DFT results

With r2SCAN, we obtain for a Zn atom (bonded to 4 O; 3.04 Å from the defect) at interstitial H (charge -1; as a hydroxyl; nearest metals Ga at 2.4 Å, Zn at 2.4 Å, Zn at 2.8 Å, Zn at 3.0 Å and Zn at 3.1 Å) in amorphous GaZnO_x (Ga/Zn = 1/5) (remark: not checked against measurements; a learned potential made the glass; metals trap two of the electrons, and in HSE06 such forms are almost never as stable as charge +1; includes a lasting rearrangement of the glass; without the cell's charged background, about 0.2 eV higher per unit of positive charge; with the core hole its sign may differ) an initial-state Zn 1s binding-energy shift (relative to its element's mean in the defect-free film) of -0.07 eV and an initial-state Zn 1s binding-energy shift (relative to the same atom without the defect) of -0.39 eV.